Computed values

formula	space group	case	functional	remark	result
Ag atom dissolved interstitially in amorphous Ga2O3	-	charge +2, mean over cells' lowest sites	r2SCAN meta-GGA	a learned potential made the glass	Bader charge of Ag 0.94 e; net spin moment 1 μB
molybdenum phosphide	P-6m2	silver diffusion by exchange with a vacancy, on P's site, paired with a vacancy of P	r2SCAN meta-GGA	-	Bader charge of Ag (in the lowest state) -0.43 e; magnetic moment of Ag (in the lowest state) 0 μB; relaxation volume (in the lowest state) 1.3 Å³; shortest Ag-Mo distance (in the lowest state) 2.60 Å; shortest Ag-P distance (in the lowest state) 3.09 Å